First-principles data

r²SCAN+rVV10 gives Sc6Pt8F3 in #221 a volume of 43.0 A^3/atom. DFT (r2SCAN) predicts that the (010) facet of CaAuPb in #59 has a work function φ of 2.70 eV. Our DFT code (PBEsol) predicts that Ge: germanium with 2 C added and 3 Ge removed, structure 5b31e2 has an E − E_start of -0.17 eV. DFT (r2SCAN) predicts that GdAl4 in #74 has a mass per unit volume of 4.63 g/cm^3, an energy relative to the most stable decomposition products of 10 meV/atom, an atomization energy per atom of 4.03 eV/atom and a density of states at the Fermi energy of 0.23 per eV per atom. In the lab, GdAl4 (phase not stated) shows a density of 4.568 g/cm³ (X-ray density). HISS gives Ca3AsN in Im-3 a calculated Eg (HISS) of 2.05 eV and a calculated smallest vertical gap relative to the band gap Eg, both from HISS of 0.00 eV. r²SCAN+rVV10 predicts that Ta3N4H in R-3m has a volume of 10.2 A^3/atom. Our DFT code (r²SCAN) predicts that zinc-doped InAs containing 47 mol% GaAs, with a dopant concentration of 10^16.1 cm⁻³, after growth in 10^−1 bar of hydrogen at 750 °C and anion share 0.2 followed by annealing at 400 °C (remark: an upper limit) has a log10 of the compensating charge concentration in cm⁻³ of 12. r²SCAN+rVV10 gives the (0001) facet of BaInGeH in #156 a surface energy γ of 0.39 J m⁻². DFT (PBE) gives the (111) surface of La3Lu in Pm-3m a surface energy γ of 0.81 J m⁻². PBE hop and exchange barriers with kinetic Monte Carlo gives Pd on Pd(100), at 450 K and 0.02 ML/s an atoms entering the seed layer via the exchange mechanism of 0.0 %. r²SCAN+rVV10 predicts that LiAgF6 in #163 has a ΔEf of -1.45 eV/atom. VASP (PBEsol with hybrid band edges) predicts that Na-doped (10^20.3 cm⁻³) SnSe alloyed with 40% SnS and grown at 400 °C with an anion share of 0.9 (remark: in holes, at the solubility limit) has a log10 of the doping limit in cm⁻³ of 19.83. DFT (PBE) predicts that YMo2 in #227 has a volume of 19.9 A^3/atom. DFT (PBE) gives the (211) facet of Th3Ir in #221 a surface energy γ of 0.16 J m⁻². hybrid DFT (HSE06) gives RbNa2Bi in #225 a calculated min. direct gap of 0.51 eV. r²SCAN+rVV10 predicts that Nb2Sn5 in #127 has a mass per unit volume of 8.29 g/cm^3, an energy relative to the most stable decomposition products of 245 meV/atom, an atomization energy per atom of 4.30 eV/atom and a density of states at the Fermi energy of 0.68 per eV per atom. DFT (r2SCAN) predicts that NdNiSn2 in #63 (remark: 4f moments left out) has a net magnetic moment μ of 0.00 Bohr magnetons per atom. DFT (r2SCAN) gives As3O4I in #13 a volume of 17.3 A^3/atom. RPBE predicts that the (111) facet of NiSi2 in #225 has an adsorption energy of atomic oxygen at the GGA-RPBE level of 0.39 eV. DFT (PBE) gives the (102) surface of L10 PtZn in P4/mmm a surface energy γ of 1.45 J m⁻². r²SCAN+rVV10 gives the (100) facet of defect chalcopyrite ZnIn2Te4 an ionisation energy I at the semilocal level of 5.73 eV and a χ (semilocal DFT) of 4.28 eV. r²SCAN+rVV10 gives GaZrTe in #139 a ΔEf of -0.82 eV/atom. r²SCAN+rVV10 gives CrW3O12 in #1 (without spin polarization) a calculated min. direct gap of 1.93 eV. DFT (r2SCAN) gives LaAgO2 in #166 a ΔEf of -2.37 eV/atom. DFT (r2SCAN) predicts that the neutral oxygen vacancy (V_O) in ErBiGeO5 in #61 (remark: 4f moments left out) has a ΔM_tot per vacancy of 0.00 μB. DFT (r2SCAN) predicts that BaPdAg in #194 has a ΔEf of -0.41 eV/atom. PET-MAD, on a structure that it relaxed and DFT didn't predicts that the (201) surface of Y2Pd2In in P4/mbm has a ΔE_ads of N* (MLFF energy, MLFF-optimised geometry) of -0.72 eV. DFT (PBEsol) gives a 21-micron zincblende BN film with a doping level of 2 x 10^15 cm^-3 a ΔEf relative to the binaries of 0.0 meV/atom. DFT (PBE) gives V Σ5(310) with B and C an interfacial energy of the grain boundary of -1.16 J m⁻², a ΔE_seg of -2.05 eV per solute, an embrittling potency ΔE_emb of -1.31 eV per solute and a segregation energy of the most weakly bound solute of -1.65 eV. DFT (r2SCAN) predicts that V2Si2O9 in #164 has a volume of 16.4 A^3/atom. DFT (r2SCAN) gives the (001) facet of BaMg2Pb2 in #139 a surface energy γ of 0.56 J m⁻². DFT (PBE) gives FeBe3 in Pm-3m a largest atom-resolved magnetic moment of 1.58 μB, a net magnetization of 0.54 T, an absolute value of the spin polarization at EF of 33 % and an energetic preference for ferromagnetism over the lowest-lying alternative ordering of 114 meV per magnetic atom.